Compound; Space group; Case; Method; Remark; Result
Ta6HfRu; I4/mmm; -; PET-MAD-S 1.6 (machine-learned potential); -; "elastic tensor component C44 67.87 GPa; Poisson's ratio (Voigt–Reuss–Hill average) 0.336; isotropic aggregate VP 3.895 km/s; transverse acoustic velocity vT in polycrystalline form 1.937 km/s; Debye temperature from elastic constants 248.3 K"
CaPt2Au4; I4/mmm; uniaxial ε_[110] = +2.4%, ε⊥ = 0; PBEsol; -; "electronic DOS in a window of about ±0.2 eV centered on the Fermi energy 0.415 states/eV per atom; ΔE vs. the undeformed cell 7.383 meV/atom; uniaxial stress (tension positive) 5.128 GPa"
RuGaF6; R-3; -; HSE06; -; bulk modulus B 39 GPa
Y4Zn3In; R-3m; (11-20) plane strained biaxially by -2%; SevenNet-l3i5 (machine-learned potential); -; "ΔE vs. the undeformed cell 5.889 meV/atom; ⟨σ∥⟩ (tension positive) -2.032 GPa"
CsIBr6; R-3; -; HSE06; -; "calculated minimum direct band gap 2.664 eV; optical transition energy (median) 4.368 eV"
ScFeCr2O6; R3; -; MS-PBEl; not the ground state; magnetic moment per atom 1.10 μB per atom
AlBN2; P3m1; (0001) biaxial strain, ε∥ = +1.5%, ε⊥ = 0; PBE0; -; calculated minimum direct band gap 7.066 eV
Ga2Al2As3Sb; P3m1; -; PBEsol; -; "G_VRH 36.02 GPa; VRH Young's modulus 91.19 GPa; elastic tensor component C11 117.3 GPa; elastic tensor component C12 44.72 GPa; elastic tensor component C13 30.66 GPa; elastic tensor component C33 137.6 GPa"
PdPbI6; R-3m; +1.5% biaxial strain in the (0001) plane; PBEsol; -; "ΔE vs. the undeformed cell 1.145 meV/atom; ⟨σ∥⟩ (tension positive) 0.288 GPa"
Cu2CoCl4; I-42m; -; r2SCAN+rVV10; doubtful: it includes the strain energy of another functional's geometry; formation energy per atom -0.78 eV atom⁻¹
TeO2 (tellurium dioxide); C2/c; -; HSE06+D3; -; me* 0.49 m0
AuScSe2; P3m1; -; r2SCAN; without LO-TO splitting; highest-frequency Γ mode without LO–TO splitting 261 cm⁻¹